Calculated properties

At the r2SCAN meta-GGA level, NbPd6Sn (P4/mmm) shows an occupation n_5p per Sn atom of 2.6 and a centre of gravity of the occupied Sn 5p states with respect to the Fermi energy of -4.28 eV.

At the r2SCAN+U level, Mn3MgCuO8 (Cm) shows a largest local spin moment inside an integration sphere of 2.64 μ_B.

At the r2SCAN+rVV10 level, Tl5AgBr2Cl4 (Amm2) shows a volume per atom of 32.8 Å³/atom.

At the r2SCAN meta-GGA level, Er2Ni2Sn (P4/mbm) shows a bulk resistivity times mean free path along the axis where the product is largest of 19.8 ×10⁻¹⁶ Ω m².

At the HSE06 hybrid DFT level, V2PaRbO7 (P4/mmm) shows a computed minimum direct energy gap of 2.15 eV and a computed band gap including spin-orbit coupling of 2.05 eV.

According to r2SCAN+rVV10, C9H16DyNaO9 (P-1) has an intralayer electron effective mass of 3.2 mₑ, an electron DOS mass m_de of 4.6 mₑ, an effective conduction band density of states (300 K) of 2.5e+20 cm^-3, a spacing of the two lowest CBs of 0.09 eV, a hole effective mass m_h* of 37 mₑ and an in-plane hole effective mass of 28 mₑ.

According to r2SCAN meta-GGA, Nb2TiSi6 (C222) has a volume per atom of 14.4 Å³/atom.

At the r2SCAN+rVV10 level, Ba6AsS2I3 (C2/m) shows a bulk resistivity times mean free path along the axis where the product is largest of 39.6 ×10⁻¹⁶ Ω m².

According to r2SCAN meta-GGA, MgGa2Ge2 (P-3m1) has an occupation n_4p per Ge atom of 3.3 and a centre of gravity of the occupied Ge 4p states with respect to the Fermi energy of -3.24 eV.

According to r2SCAN meta-GGA, Zn2Ir2CoFeNb2 (P-4m2) has a modulus of the zinc nuclear quadrupole coupling e²Qq/h of 0.725 MHz and a maximum zinc nuclear quadrupole resonance (NQR) frequency of 0.217 MHz.

At the r2SCAN+rVV10 level, AgV2Te4 (I41/amd) shows an absolute local spin moment on V including SOC of 1.98 μ_B and a total spin magnetic moment with spin-orbit coupling of 3.67 μB per formula unit.

According to r2SCAN meta-GGA, Pu2NaRb3O9 (P-3m1) has a closest Pu–O contact distance of 1.91 Å, a closest Na–O contact distance of 2.43 Å and a closest Rb–O contact distance of 3.01 Å.